First-principles data

| Compound | Symmetry | System | Functional | Remark | Result |
|---|---|---|---|---|---|
| intermetallic VFe2Al | I4/mmm | in the MnFe2Al lattice | PBEsol | - | C44 155.0 GPa; Voigt-Reuss-Hill Poisson ratio ν_VRH 0.250; longitudinal sound speed in the polycrystalline material 8.118 km/s; polycrystalline shear wave velocity 4.685 km/s; Debye temperature from elastic constants 697.3 K |
| L12 GaPt3 | Pm-3m | in the Pt3Al lattice | PBEsol | - | C44 120.3 GPa; Voigt-Reuss-Hill Poisson ratio ν_VRH 0.333; longitudinal sound speed in the polycrystalline material 4.634 km/s; polycrystalline shear wave velocity 2.319 km/s; Debye temperature from elastic constants 317.4 K |
| intermetallic WCo2Al | P4/mmm | - | MACE-MPA-0 (machine-learned potential) | - | C44 149.3 GPa; Voigt-Reuss-Hill Poisson ratio ν_VRH 0.294; longitudinal sound speed in the polycrystalline material 6.194 km/s; polycrystalline shear wave velocity 3.344 km/s; Debye temperature from elastic constants 481.5 K |
| In2MnF4 (indium manganese fluoride) | I4/mmm | - | CHGNet 0.3.0 (machine-learned potential) | - | C44 3.83 GPa; Voigt-Reuss-Hill Poisson ratio ν_VRH 0.385; longitudinal sound speed in the polycrystalline material 3.160 km/s; polycrystalline shear wave velocity 1.366 km/s; Debye temperature from elastic constants 176.4 K |
| simple cubic Ge | Pm-3m | - | PBEsol | - | C44 11.36 GPa |
| YSc2InN4 (yttrium scandium indium nitride) | R-3m | - | PET-MAD-S 1.6+D3(BJ) (machine-learned potential) | - | C44 111.5 GPa; Voigt-Reuss-Hill Poisson ratio ν_VRH 0.222; longitudinal sound speed in the polycrystalline material 7.697 km/s; polycrystalline shear wave velocity 4.600 km/s; Debye temperature from elastic constants 656.7 K |
| SnGe4S2Se3 | R3m | - | PET-OMat-S (machine-learned potential) | - | C44 27.20 GPa; Voigt-Reuss-Hill Poisson ratio ν_VRH 0.259; longitudinal sound speed in the polycrystalline material 3.480 km/s; polycrystalline shear wave velocity 1.985 km/s; Debye temperature from elastic constants 228.7 K |
| AsBiNa6 | P-6m2 | - | PBEsol | doubtful | C44 8.05 GPa; Voigt-Reuss-Hill Poisson ratio ν_VRH 0.287; longitudinal sound speed in the polycrystalline material 3.300 km/s; polycrystalline shear wave velocity 1.805 km/s; Debye temperature from elastic constants 198.3 K |